Calculated properties

GGA-PBE gives the (100) face of PbSiGe2 (Pmn21) (6.3 Å film) a ⟨d_NN⟩ of 2.506 Å, a height difference between the highest and lowest nuclei in the film of 5.205 Å and a shortest interatomic distance of 2.402 Å.

GGA-PBEsol gives the point defect O_N (next to 3 Ga and 3 Sc) in Sc3Ga2N5 (C2/m) (1 in 15) a computed largest E_g near the Fermi energy of 0.850 eV and a computed ε(lowest unoccupied) − ε(highest occupied) of 0.000 eV.

r²SCAN predicts that Ge substituting for B in BPS4 (I-4) (1 in 5) has a total spin moment m_s of the cell of 0.999 μ_B and a maximum atom-resolved spin moment of 0.184 μ_B.

LDA predicts that RbWN2F (P4/mmm) has an E_form of -1.03 eV per atom.

PBE+D2 predicts that a freestanding sheet of 1T-cobalt ditelluride (3 layers) has a cleavage energy E_cl of 0.80 J m-2.

PET-OMAD-S (machine-learned potential) predicts that Zr3MoC4 (C2/m) has an E_form of -0.73 eV per atom.

r²SCAN gives the (001) face of HfTiO4 (hafnium titanate) (P2/c) (7.7 Å film) an E_surf of 1.26 J m-2.

r²SCAN predicts that the point defect O_i^0 in Hf2ZrTiO8 (I-42m) (24-atom cell) has a largest atomic shift in the host crystal of 0.760 Å.

LDA gives the (100) surface of PtCu3 (P2/m) (12.6 Å film) a ⟨d_NN⟩ of 2.453 Å, a height difference between the highest and lowest nuclei in the film of 11.03 Å and a shortest interatomic distance of 2.386 Å.

optB88-vdW predicts that the (11-20) face of InAlO3 (R3c) (10.3 Å film) has an electron affinity (EA) of 4.98 eV.

GGA-PBEsol gives the (11-20) face of CoCu (P-6m2) (4.9 Å film) a density of states within about 0.2 eV of the Fermi energy of 1.153 states/eV per atom and a maximum atom-resolved spin moment of 1.892 μ_B.

PBE+D3(BJ) gives TaSe2 (tantalum(IV) selenide) (P63/mmc) a density of states within about 0.2 eV of the Fermi energy of 0.816 states/eV per atom.

GGA-PBEsol gives the (010) face of InGaSb2 (Cm) (5.8 Å film) (remark: doubtful: it includes the strain energy of another functional's geometry) an E_surf of 0.33 J m-2.

GGA-PBE gives the point defect Sb_Cd (site 2 of 2) in MgCd2Zn3O6 (R3) (1 in 4) (remark: doubtful) a total spin moment m_s of the cell of 0.123 μ_B and a maximum atom-resolved spin moment of 0.013 μ_B.

LDA gives Ni2SbTe2 (P63/mmc) a density of states within about 0.2 eV of the Fermi energy of 0.522 states/eV per atom.

r²SCAN+D3(BJ) gives a freestanding sheet of Hf2S3Se (Cm) (2 layers) an electron affinity (EA) of 5.11 eV.

LDA gives the (010) face of GeSi2N4 (P21/m) (6.0 Å film) an electron affinity (EA) of 4.69 eV.

GGA-PBE gives the (0001) face of ε-elemental iron (5.8 Å film) (remark: doubtful) a density of states within about 0.2 eV of the Fermi energy of 1.369 states/eV per atom.

GGA-PBEsol gives CuSnO2 (P4/nmm) a density of states within about 0.4 eV of the Fermi energy of 0.323 states/eV per atom.

PET-OMat-S (machine-learned potential) gives the point defect V_As^0 (site 2 of 4) in GaAl5As6 (Pmm2) (24-atom cell, from the pure elements) a formation energy of 3.51 eV.

LDA predicts that a neutral Te-on-Bi antisite in Bi2O2Te (I4/mmm) (25-atom cell) has a density of states within about 0.4 eV of the Fermi energy of 0.117 states/eV per atom.

PBE+D3 gives a freestanding sheet of MgH4ZnO4 (P2/m) (1 layer) a computed energy band gap of 2.50 eV.

PET-MAD-S 1.6 (machine-learned potential) predicts that the (010) face of Ge2Sb2Se5 (Cm) (5.6 Å film) has an E_surf of 0.05 J m-2.

PBE+D3(BJ) predicts that a neutral In vacancy in InGaS2 (P63mc) (under +1.5% of biaxial strain in the (0001) plane, 32-atom cell) has a mean radial shift ⟨Δr⟩ of the defect's first neighbours (negative if inward) of 0.060 Å and a largest atomic shift in the host crystal of 1.191 Å.